Computed values

1. MgHgGePbP4 (I-4): DFT-LDA formation energy -0.04 eV/atom
2. PrNi4Cd (F-43m): TM density of states within about 0.4 eV of the Fermi level 1.227 states/eV per atom, spin polarisation near the Fermi level 59.49 %, largest spin moment on one atom 1.787 μB
3. HfMoSb (I4/mmm): r²SCAN density of states within about 0.4 eV of the Fermi level 0.285 states/eV per atom
4. CaPd4Ga6 (P-6m2): OFR2 density of states within about 0.4 eV of the Fermi level 0.347 states/eV per atom
5. LaSc5Al4 (P4/mmm), (101) face, 13.2 Å thick layer: r²SCAN work function 3.56 eV
6. ordered Mg0.2Cd0.8Se, (010)-cut slab, film thickness ~9 Å, {110}-oriented with respect to the parent cubic axes, S in place of the outermost Se: GAM electron affinity 4.13 eV
7. SrRhNiGa2 (I-4m2), Co-on-Rh substitution (Co_Rh), 1 out of 5: HSE density of states within about 0.4 eV of the Fermi level 0.346 states/eV per atom
8. ordered Cd0.5Hg0.5S (R-3m), (10-10) face, 7.1 Å thick layer: PBEsol+D3(BJ) (remark: doubtful: it includes the strain energy of another functional's geometry) surface energy 0.41 J/m2
9. BiIn3Te6, 2D sheet: r²SCAN ionization potential 4.68 eV
10. FeVO4 (Imma): GGA-PBEsol lattice constant a 5.865 Å, lattice constant b 6.163 Å, lattice constant c 6.625 Å
11. SrCa2Zn2 (I4/mmm): OFR2 density of states within about 0.4 eV of the Fermi level 0.927 states/eV per atom
12. HfNb3Rh12 (Im-3m): PET-OMAD-S (machine-learned potential) volume 14.3 Å³/atom
13. CuCrO2 (C2/m), neutral H interstitial (H_i), 32-atom supercell: M06-2X computed gap between filled and empty levels 4.719 eV, net spin moment of the cell 1 μB, largest spin moment on one atom 2.927 μB
14. Cu2In2SiS6 (Cc), neutral Cu vacancy (site 2 of 2), 44-atom cell, from the pure elements: GGA-PBEsol (remark: doubtful) formation energy 0.86 eV
15. Pt2S3Se (Cm), sheet, 1 layer: HSE06+D3 mean distance to the nearest neighbour 2.387 Å, height between the outermost atoms 2.614 Å, lattice constant a 3.550 Å, lattice constant b 6.150 Å
16. CsCrP2S7 (C2), As substituting for S (site 1 of 4), 1 in 28: r²SCAN lattice constant a 8.656 Å, lattice constant b 9.674 Å, lattice constant c 7.018 Å, mean distance from the doped site to its 2 nearest neighbours 2.304 Å, change in volume per atom 1.564 %
17. ordered InP0.5Sb0.5 (P-1), neutral P-on-In antisite defect (P_In) (next to 1 P and 4 Sb), relative to the pure elements, supercell of 36 atoms: PET-OMAD-S (machine-learned potential) formation energy 0.28 eV
18. CoNiInSb (P21), (100) face, 14.6 Å thick layer: vdW-DF2 work function 4.64 eV
19. CoPd2Sb8 (P-1): BEEF-vdW computed band gap 0.00 eV
20. ordered Ga0.8Al0.2Sb (I-4m2), Ge-on-Sb substitution (Ge_Sb) (site 1 of 3), 1 out of 15: DFT-LDA (remark: doubtful: it includes the strain energy of another functional's geometry) substitution energy 0.67 eV
21. ZnIn2GeN4 (I-42m), (100) surface, 9.5 Å film: HSE computed band gap 0.21 eV
22. Cs2Cd2SPo2 (C2/m), neutral S self-interstitial (S_i), 28-atom supercell: HSE computed widest gap near the Fermi level 1.468 eV, computed gap between filled and empty levels 1.468 eV
23. Ag2SnSe3 (Cmc21), (010) face, 11.0 Å thick layer: DFT-LDA (remark: doubtful: it includes the strain energy of another functional's geometry) surface energy 0.35 J/m2
24. Co3Pt2NiSi3 (P3m1), (11-20) face, 5.7 Å thick layer: r²SCAN (remark: doubtful) surface energy 1.79 J/m2
25. Ta2Ru (P-3m1), Pt substituting for Ru, 1 in 12: r²SCAN density of states within about 0.4 eV of the Fermi level 0.524 states/eV per atom
26. MgYPt2 (Fm-3m), (110) surface, 4.7 Å film: HSE (remark: doubtful: it includes the strain energy of another functional's geometry) surface energy 0.99 J/m2
27. Ti6FeIn2 (P-62m), neutral missing Ti atom (V_Ti) (13-fold site), 27-atom supercell: r²SCAN mean outward shift of the defect site's first shell of neighbours 0.005 Å, largest shift of a host atom 0.174 Å
28. Mn2PdAu3 (Cmmm), neutral Au vacancy (next to 4 Au, 6 Mn and 2 Pd), 36-atom cell: PBEsol+DMFT largest lasting moment of a d shell in the paramagnet 4.037 μB, largest instantaneous moment of a d shell 4.107 μB
29. Fe3Pt2Ni (C2/m): GGA-PBEsol volume 12.7 Å³/atom
30. La3Al2Sn2 (Immm), (010) face, 11.4 Å thick layer: N12 density of states within about 0.2 eV of the Fermi level 1.132 states/eV per atom
31. Sr2P (R-3m), (11-20) surface, 8.9 Å film: HISS electron affinity 2.43 eV
32. ordered PtS1.25Te0.75 (Pm): HSE06+D3(BJ) (remark: doubtful: it includes the strain energy of another functional's geometry) formation energy -0.46 eV/atom